Within MACE-MPA-0 (machine-learned potential), orthorhombic MgCdO2(010) [Pmmn, no. 59] (6.7 Å thick film) is found to have a specific surface energy of 0.57 J m-2.